Simulation summary

Crystal & System & Functional & Remark & Result \\
\hline
SiO2 (amorphous, free surface OH: 1.4 nm⁻²) & etch step (*O)3SiF + HF(g) → (*O)2SiF2 + *OH (HF breaking the Si-O back bond), at the Si that starts bonded to F at 1.58, O at 1.63, O at 1.63 and O at 1.65 Å, whose 1.65 Å bond breaks, 1.45 nm² cell & r²SCAN+rVV10 & this method missed its lab check on barriers; one patch of a glass that a learned potential made; one site of one small amorphous model; other bonds change too; the surface is metastable, as it has a lower form & forward barrier from the adsorbed state 1.28 eV; ΔETS vs. isolated reactants 0.65 eV; reverse barrier height 2.82 eV \\
silicon (100) surface, 2×1 dimer reconstruction, with one hydrogen atom on each dimer atom & reaction Si-H* + Mo(C6H6)2 → Si-Mo(C6H6)(C6H6·H)*, 1.18 nm² cell & rev-vdW-DF2//r²SCAN+rVV10 & r2SCAN+rVV10 missed its lab check on barriers; a lower path may exist & activation energy Ea referenced to the adsorbed state 2.08 eV \\
clean rutile TiO2(110) surface & etch step Br2(g) → Br (on 1 O) + Br (on 1 Ti) (Br2 breaking its Br-Br bond), 1.15 nm² cell & HSE06-D3(BJ)//r²SCAN+rVV10 & not checked against measurements; sensitive to the slab's thickness & activation energy Ea, referenced to the adsorbed state 1.05 eV; ΔETS (relative to the separated reactants) 0.24 eV; activation energy of the reverse reaction 0.75 eV; overall activation barrier (maximum energy increase from any state to a subsequent one) 1.05 eV \\
bare tungsten(110) & reaction Ru(tmm)(CO)3 → Ru(tmm)(CO)2* + CO* (Ru(tmm)(CO)3 = tricarbonyl(trimethylenemethane)ruthenium), 1.13 nm² cell & rev-vdW-DF2//r²SCAN+rVV10 & r2SCAN+rVV10 missed its lab check on barriers; the adsorbed molecule has a nearly broken bond & activation energy Ea referenced to the adsorbed state 0.41 eV \\